Computed values

amorphous SiO$_{2}$ with 4.1 OH/nm², reaction O-[C10H23Si]* + MoCl5 → O-MoCl4* + [C10H23Si]Cl at a full inhibitor layer of (dimethylamino)dimethyl(octyl)silane (bound by SiMe2(nOct)(NMe2) + H* → SiC10H23* + C2H7N; 2.8 per nm²), slab cell with a surface area of 1.45 nm² by r2SCAN+rVV10 (remark: one patch of a glass that a learned potential made; the slab has a lower form) => q$_{B}$(reacting O, TS) from Bader charge analysis -1.54 e, q$_{B}$(reacting Si, TS) from Bader charge analysis 2.88 e, q$_{B}$(reacting Mo, TS) from Bader charge analysis 2.16 e, q$_{B}$(reacting Cl, TS) from Bader charge analysis -0.58 e
bare (110) face of tungsten, MoOF4 adsorbed on a full inhibitor layer of butanethiol (bound by BuSH → C4H9S* + ½ H2; 6.1 per nm²), slab cell with a surface area of 1.48 nm² by transition-state theory on rev-vdW-DF2//r2SCAN+rVV10 (remark: not checked against measurements; the adsorbed precursor is ionized, so this holds only at about one per cell; with estimated vibrations) => Arrhenius desorption activation energy of the intact molecule at 400 °C 0.91 eV, log10(k$_{des}$/s⁻¹) for molecular desorption at 250 °C 7.1, log10(k$_{des}$/s⁻¹) for molecular desorption at 400 °C 9.1, log10(k$_{des}$/s⁻¹) for molecular desorption at 550 °C 10.3
amorphous HfO2 with 6.7 OH per nm², reaction [C7H5O2]* + Hf(NMe2)4 → NMe2* + [C7H5O2]Hf(NMe2)3* (Hf(NMe2)4 = tetrakis(dimethylamido)hafnium) at a full inhibitor layer of benzoic acid (bound by PhCOOH + OH* → C7H5O2* + H2O; 5.0 per nm²), less one molecule per cell,, 1.19 nm² cell, gas at 10 Pa by transition-state theory on rev-vdW-DF2//r2SCAN+rVV10 (remark: not checked against measurements; from a constrained structure, not a true saddle; one patch of a glass that a learned potential made; the final products' energy is unknown; with estimated vibrations) => log10(net TOF / s⁻¹) at 150 °C, without competing reactions -49.1, log10(net TOF / s⁻¹) at 250 °C, without competing reactions -41.2, log10(net TOF / s⁻¹) at 350 °C, without competing reactions -35.8
TiN(100) (clean surface), reaction [C7H8N]* + Ru(tmm)(CO)3 → [C7H8N]Ru(tmm)(CO)2* + CO (Ru(tmm)(CO)3 = tricarbonyl(trimethylenemethane)ruthenium) at a full inhibitor layer of p-toluidine (bound by toluidine → C7H8N* + ½ H2; 5.6 per nm²), less one molecule per cell,, cell footprint 1.78 nm², gas pressure set to 10 Pa by transition-state theory on rev-vdW-DF2//r2SCAN+rVV10 (remark: not checked against measurements; from a constrained structure, not a true saddle; its electronic state is in doubt; the final products' energy is unknown; with estimated vibrations) => log10(net TOF / s⁻¹) at 150 °C, without competing reactions -108.7, log10(net TOF / s⁻¹) at 250 °C, without competing reactions -88.4, log10(net TOF / s⁻¹) at 350 °C, without competing reactions -74.6